Computed values

[HSE06 with spin-orbit coupling] In3Se3Cl (space group P3m1): proportion of conduction band edge spin polarization along one axis, HSE06 hybrid functional = 50 %, spin splitting at the bottom of the conduction band with the HSE06 hybrid functional = 0.000 meV, HSE06 band-gap energy (SOC included) = 1.18 eV, VB-edge spin splitting Δv from HSE06 = 40 meV, HSE06 Rashba coefficient αR at the CBM = 0.12 eV Å, overall uniaxial spin fraction at the conduction band minimum in HSE06 = 50 %
[HSE06 with spin-orbit coupling] K2Sn2BiAs (space group Pca21): proportion of conduction band edge spin polarization along one axis, HSE06 hybrid functional = 52 %, spin splitting at the bottom of the conduction band with the HSE06 hybrid functional = 42 meV, HSE06 band-gap energy (SOC included) = 0.21 eV, HSE06 share of the spin texture along one axis near the VBM = 66 %, VB-edge spin splitting Δv from HSE06 = 149 meV, HSE06 Rashba coefficient αR at the CBM = 1.61 eV Å
[HSE06 with spin-orbit coupling] Cs3Tl(TeO3)2 (space group P3m1): proportion of conduction band edge spin polarization along one axis, HSE06 hybrid functional = 50 %, spin splitting at the bottom of the conduction band with the HSE06 hybrid functional = 16 meV, CBM split-off energy calculated with HSE06 = 0.657 eV, HSE06 band-gap energy (SOC included) = 2.84 eV, HSE06 share of the spin texture along one axis near the VBM = 50 %, VB-edge spin splitting Δv from HSE06 = 5 meV
[HSE06 with spin-orbit coupling] Hg3W7As2S12 (space group P1): proportion of conduction band edge spin polarization along one axis, HSE06 hybrid functional = 94 %, spin splitting at the bottom of the conduction band with the HSE06 hybrid functional = 32 meV, HSE06 band-gap energy (SOC included) = 1.53 eV, VB-edge spin splitting Δv from HSE06 = 511 meV, HSE06 Rashba coefficient αR at the CBM = 0.31 eV Å, overall uniaxial spin fraction at the conduction band minimum in HSE06 = 94 %
[HSE06 with spin-orbit coupling] PbHg2SeS2 (space group P1): proportion of conduction band edge spin polarization along one axis, HSE06 hybrid functional = 99 %, spin splitting at the bottom of the conduction band with the HSE06 hybrid functional = 158 meV, HSE06 band-gap energy (SOC included) = 1.65 eV, VB-edge spin splitting Δv from HSE06 = 59 meV, HSE06 Rashba coefficient αR at the CBM = 1.49 eV Å, overall uniaxial spin fraction at the conduction band minimum in HSE06 = 98 %
[HSE06 with spin-orbit coupling] K3InSbAs (space group Pmc2_1): proportion of conduction band edge spin polarization along one axis, HSE06 hybrid functional = 98 %, spin splitting at the bottom of the conduction band with the HSE06 hybrid functional = 0.000 meV, HSE06 band-gap energy (SOC included) = 0.37 eV, HSE06 share of the spin texture along one axis near the VBM = 98 %, VB-edge spin splitting Δv from HSE06 = 0.000 meV, HSE06 Rashba coefficient αR at the CBM = 0.29 eV Å
[HSE06 with spin-orbit coupling] AlI2Br (space group Cmc2_1): proportion of conduction band edge spin polarization along one axis, HSE06 hybrid functional = 78 %, spin splitting at the bottom of the conduction band with the HSE06 hybrid functional = 3 meV, HSE06 band-gap energy (SOC included) = 3.87 eV, HSE06 share of the spin texture along one axis near the VBM = 100 %, VB-edge spin splitting Δv from HSE06 = 31 meV, HSE06 Rashba coefficient αR at the CBM = 0.14 eV Å
[HSE06 with spin-orbit coupling] WSeBr4 (space group I4): proportion of conduction band edge spin polarization along one axis, HSE06 hybrid functional = 50 %, spin splitting at the bottom of the conduction band with the HSE06 hybrid functional = 76 meV, HSE06 band-gap energy (SOC included) = 1.98 eV, HSE06 share of the spin texture along one axis near the VBM = 77 %, VB-edge spin splitting Δv from HSE06 = 66 meV, HSE06 k-linear spin-splitting coefficient at the CBM = 0.35 eV Å
[HSE06 with spin-orbit coupling] KNaPb2O3 (space group P222_1): proportion of conduction band edge spin polarization along one axis, HSE06 hybrid functional = 52 %, spin splitting at the bottom of the conduction band with the HSE06 hybrid functional = 137 meV, HSE06 band-gap energy (SOC included) = 1.64 eV, HSE06 share of the spin texture along one axis near the VBM = 42 %, VB-edge spin splitting Δv from HSE06 = 10 meV, HSE06 Rashba coefficient αR at the CBM = 1.22 eV Å
[HSE06 with spin-orbit coupling] ZnInGaSe4 (space group I-4): proportion of conduction band edge spin polarization along one axis, HSE06 hybrid functional = 50 %, overall uniaxial spin fraction at the conduction band minimum in HSE06 = 50 %, HSE06 VBM valley splitting = 0.000 meV, Eg^dir − Eg (HSE06+SOC) = 0.00 eV
[HSE06 with spin-orbit coupling] TlPb2BiO4 (space group P4mm): proportion of conduction band edge spin polarization along one axis, HSE06 hybrid functional = 50 %, spin splitting at the bottom of the conduction band with the HSE06 hybrid functional = 137 meV, HSE06 band-gap energy (SOC included) = 1.54 eV, VB-edge spin splitting Δv from HSE06 = 20 meV, HSE06 Rashba coefficient αR at the CBM = 1.11 eV Å, overall uniaxial spin fraction at the conduction band minimum in HSE06 = 50 %
[HSE06 with spin-orbit coupling] CsBiF4 (space group P21): proportion of conduction band edge spin polarization along one axis, HSE06 hybrid functional = 100 %, spin splitting at the bottom of the conduction band with the HSE06 hybrid functional = 167 meV, HSE06 band-gap energy (SOC included) = 4.10 eV, HSE06 share of the spin texture along one axis near the VBM = 81 %, VB-edge spin splitting Δv from HSE06 = 2 meV, HSE06 Rashba coefficient αR at the CBM = 1.27 eV Å
[HSE06 with spin-orbit coupling] GaAlTe2 (space group I4cm): proportion of conduction band edge spin polarization along one axis, HSE06 hybrid functional = 50 %, spin splitting at the bottom of the conduction band with the HSE06 hybrid functional = 0.000 meV, HSE06 band-gap energy (SOC included) = 0.60 eV, VB-edge spin splitting Δv from HSE06 = 2 meV, HSE06 Rashba coefficient αR at the CBM = 0.14 eV Å, overall uniaxial spin fraction at the conduction band minimum in HSE06 = 50 %
[HSE06 with spin-orbit coupling] CdSb2Po2I4 (space group P3m1): proportion of conduction band edge spin polarization along one axis, HSE06 hybrid functional = 50 %, spin splitting at the bottom of the conduction band with the HSE06 hybrid functional = 287 meV, HSE06 band-gap energy (SOC included) = 0.10 eV, HSE06 share of the spin texture along one axis near the VBM = 50 %, VB-edge spin splitting Δv from HSE06 = 437 meV, HSE06 Rashba coefficient αR at the CBM = 2.61 eV Å
[HSE06 with spin-orbit coupling] cinnabar (HgS) (space group P3_221): proportion of conduction band edge spin polarization along one axis, HSE06 hybrid functional = 64 %, spin splitting at the bottom of the conduction band with the HSE06 hybrid functional = 2 meV, HSE06 band-gap energy (SOC included) = 2.13 eV, VB-edge spin splitting Δv from HSE06 = 54 meV, HSE06 Rashba coefficient αR at the CBM = 0.17 eV Å, overall uniaxial spin fraction at the conduction band minimum in HSE06 = 64 %; vs experiment: band gap = 2.1 eV (red form)
[HSE06 with spin-orbit coupling] PbGa2O4 (space group Ama2): proportion of conduction band edge spin polarization along one axis, HSE06 hybrid functional = 100 %, spin splitting at the bottom of the conduction band with the HSE06 hybrid functional = 241 meV, HSE06 band-gap energy (SOC included) = 4.54 eV, HSE06 share of the spin texture along one axis near the VBM = 67 %, VB-edge spin splitting Δv from HSE06 = 10 meV, HSE06 Rashba coefficient αR at the CBM = 1.13 eV Å